DFT results

Q: What does r2SCAN meta-GGA give for an O atom (bonded to 1 In, 1 Ga and 2 Zn; 2.92 Å from the defect) at an O vacancy (charge +2; the missing O was bonded to 1 In and 2 Zn; nearest metals In at 2.3 Å, Zn at 2.5 Å, Zn at 2.8 Å, Ga at 3.2 Å and Ga at 3.4 Å) in amorphous InGaZnO4 with a low mass density of 4.75 g cm⁻³ (remark: not checked against measurements; a learned potential made the glass; without the cell's charged background, about 0.2 eV higher per unit of positive charge; with the core hole its sign may differ)?
A: The initial-state chemical shift of the O 1s binding energy from its mean in the defect-free film is 1.06 eV and the O 1s binding energy shift in the initial-state approximation, relative to the same atom without the defect is 1.08 eV.